DFT results

According to RPBE//rev-vdW-DF2, the elementary step AlCl3I* → AlCl3* + I* on the Al/Cu-terminated θ-CuAl2(101) surface has a forward barrier Ea,fwd, referenced to the adsorbed reactant of 0.00 eV. At the RPBE//rev-vdW-DF2 level, the reaction H2O* → OH* + H* on Rh(111) precovered with 1.9 (MeCp) per nm² (1.57 nm² cell) shows a forward barrier Ea,fwd, referenced to the adsorbed reactant of 1.03 eV, a transition-state energy relative to the separately adsorbed products of 0.68 eV and a transition-state energy relative to the gas-phase reactant of 0.92 eV. At the RPBE//rev-vdW-DF2 level, the reaction AlI3* → AlI2* + I* on Al/Ir-terminated IrAl(110) precovered with 9.8 F per nm² (1.02 nm² cell) (remark: the surface itself rearranges; the layer rearranges into a higher form than its reference, and a lower one may exist; an adsorbate has partly split; it may split as it lands; a ligand has nearly left the adsorbed molecule; the layer has a lower arrangement that the search missed; the barrier may be too high, as the path starts above the reactants' lowest state; the saddle has no imaginary mode on a rigid slab; the search may have missed a lower arrangement of the layer; may include a further rebuilding of the surface) shows a forward barrier Ea,fwd, referenced to the adsorbed reactant of 0.26 eV. At the RPBE//rev-vdW-DF2 level, the reaction NH3* → NH2* + H* on Ir(211) precovered with 1.6 (Cp) per nm² (1.82 nm² cell) shows a forward barrier Ea,fwd, referenced to the adsorbed reactant of 1.02 eV and a transition-state energy relative to the separately adsorbed products of 1.62 eV. At the RPBE//rev-vdW-DF2 level, the reaction SiCl4* → SiCl3* + Cl* on Si-terminated TaSi2(10-12) precovered with 6.5 CH3O per nm² (1.53 nm² cell) (remark: the barrier may be too high, as the path starts above the reactants' lowest state; the surface itself rearranges; the layer rearranges into a higher form than its reference, and a lower one may exist; the barrier may be too low, as DFT didn't follow the whole path; the reactant is unbound in this method, so this means little) shows a forward barrier Ea,fwd, referenced to the adsorbed reactant of 2.04 eV. At the optB88-vdW//rev-vdW-DF2 level, the Si2H6* → 2 SiH3* reaction on the mixed cobalt/silicon-terminated CoSi(100) carrying 3.4 CH2CHCH2 nm⁻² (1.17 nm² cell) (remark: the same calculation in rev-vdW-DF2 missed its lab check on clean surfaces' barriers; the layer rearranges into a higher form than its reference, and a lower one may exist; an adsorbed state may be short-lived; it may split as it lands; only an estimate, as no saddle converged) shows a forward barrier Ea,fwd, referenced to the adsorbed reactant of 0.95 eV. At the RPBE//rev-vdW-DF2 level, the reaction AlH3(N(CH3)3)* → AlH3* + N(CH3)3* on Mo(110) precovered with 8.0 Cl per nm² (1.12 nm² cell) (remark: the layer rearranges into a higher form than its reference, and a lower one may exist; it may split as it lands; the barrier may be too high, as the path starts above the reactants' lowest state; only an estimate, as no saddle converged) shows a forward barrier Ea,fwd, referenced to the adsorbed reactant of 1.56 eV. According to optB88-vdW//rev-vdW-DF2, H* elimination from adsorbed Ni(iPr-amd)2 to give Ni(CH3CH(CH2)NC(CH3)NCH(CH3)CH3)(iPr-amd)* on Al/Ni-terminated NiAl(110) precovered with 4.9 C2H5/nm² (1.64 nm² cell, iPr-amd: N,N'-diisopropylacetamidinate) (remark: the same calculation in rev-vdW-DF2 missed its lab check on clean surfaces' barriers; the barrier may be too high, as the path starts above the reactants' lowest state) has a forward barrier Ea,fwd, referenced to the adsorbed reactant of 2.31 eV and a transition-state energy relative to the gas-phase reactant of 0.96 eV. According to optB88-vdW//rev-vdW-DF2, SiH3CH3(ads) → CH3(ads) + SiH3(ads) on Si-terminated TiSi2(111) (C54 phase) precovered with 8.8×10¹⁴ Br atoms/cm² (1.36 nm² cell) (remark: the same calculation in rev-vdW-DF2 missed its lab check on clean surfaces' barriers; the surface itself rearranges; an adsorbed state may be short-lived; the layer has a lower arrangement that the search missed; the search may have missed a lower arrangement of the layer; may include a further rebuilding of the surface; the layer is metastable; only an estimate, as no saddle converged) has a forward barrier Ea,fwd, referenced to the adsorbed reactant of 2.39 eV. According to optB88-vdW//rev-vdW-DF2, CH3CH2OH* dissociation into CH3CHOH* + H* on the Ru(0001) surface at an acac coverage of 2.5 nm⁻² (1.59 nm² cell, acac: acetylacetonate) (remark: the same calculation in rev-vdW-DF2 missed its lab check on clean surfaces' barriers) has a forward barrier Ea,fwd, referenced to the adsorbed reactant of 0.94 eV and a transition-state energy relative to the separately adsorbed products of 0.89 eV. According to optB88-vdW//rev-vdW-DF2, the formation of ring-opened SiN(C(CH3)(NCH3))(CH3)* from cyclo[C(CH3)N(CH3)SiN(CH3)]* on Ni(111) (remark: the same calculation in rev-vdW-DF2 missed its lab check) has a forward barrier Ea,fwd, referenced to the adsorbed reactant of 0.43 eV. According to RPBE//rev-vdW-DF2, the dissociation of surface-bound SiI2N(C(CH3)(NCH3))(CH3) into surface-bound SiIN(C(CH3)(NCH3))(CH3) and I on Ni/Si-terminated NiSi(010) (axes b < a < c) has a forward barrier Ea,fwd, referenced to the adsorbed reactant of 0.03 eV. According to r²SCAN+rVV10//rev-vdW-DF2, the reaction iPr-amd* → CH3CH(CH3)NC(CH3)NC(CH3)CH3* + H* on Al-terminated Ni2Al3(10-11) (iPr-amd: N,N'-diisopropylacetamidinate) (remark: the same calculation in rev-vdW-DF2 missed its lab check) has a forward barrier Ea,fwd, referenced to the adsorbed reactant of 1.09 eV. According to rev-vdW-DF2, the CH3CCH3* → CH3CCH2* + H* step on the (001) face of Al/Cu-terminated η2-CuAl, indexed with b < c < a (remark: this method missed its lab check) has a forward barrier Ea,fwd, referenced to the adsorbed reactant of 1.06 eV. According to RPBE//rev-vdW-DF2, Al(CH3)3* dissociation to Al(CH3)2* and CH3* on the Al-terminated Al3Ti(110) surface at a precoverage of 15.0 F nm⁻² (1.4 nm² cell) (remark: the surface itself rearranges; the layer has a lower arrangement that the search missed; the saddle has no imaginary mode on a rigid slab; may include a further rebuilding of the surface; the saddle is mainly another motion than the bond's breaking) has a forward barrier Ea,fwd, referenced to the adsorbed reactant of 1.00 eV. At the optB88-vdW//rev-vdW-DF2 level, SiH3OCH(CH3)2(a) → CH3CH(CH3)O(a) + SiH3(a), Ti5Si3(0001), Si/Ti termination (remark: the same calculation in rev-vdW-DF2 missed its lab check; the program warned about an electronic state; the barrier may be too low, as DFT didn't follow the whole path; it probably has a faster way to split) shows a forward barrier Ea,fwd, referenced to the adsorbed reactant of 0.32 eV and a transition-state energy relative to the gas-phase reactant of -2.62 eV.